DFT results

According to PBEsol, polar orthorhombic (Pca21) ZrO2 with Ca on 9.38% of the cation sites and compensating vacancies on 4.69% of the O sites (stress-free, one quasi-random Zr29Ca3O61 cell) (remark: not checked against measurements; the polar phase is strongly distorted; uncertain, as one strain is very soft) has a Hill-averaged bulk modulus of 189 GPa and a Hill-averaged shear modulus of 80 GPa. According to r2SCAN+rVV10, polar o-ZrO$_2$ with 18.8% of the cations replaced by Sn (stress-free, Zr$_{26}$Sn$_6$O$_{64}$ SQS supercell, one configuration) (remark: not checked against measurements; uncertain, as one strain is very soft) has a Hill-averaged bulk modulus of 142 GPa and a Hill-averaged shear modulus of 94 GPa. According to r2SCAN+rVV10, monoclinic (P21/c) ZrO2 with Al on 6.25% of the cation sites, Ge on 3.12% of the cation sites and compensating vacancies on 1.56% of the O sites (stress-free, one quasi-random Zr29Al2GeO63 cell) (remark: not checked against measurements) has a Hill-averaged bulk modulus of 205 GPa and a Hill-averaged shear modulus of 84 GPa. According to r²SCAN, polar o-HfO$_2$ with 12.5% of the cations replaced by B and 3.12% of the O sites left vacant as compensation (stress-free, Hf$_{28}$B$_4$O$_{62}$ SQS supercell, one configuration) (remark: not checked against measurements) has a Hill-averaged bulk modulus of 170 GPa and a Hill-averaged shear modulus of 82 GPa.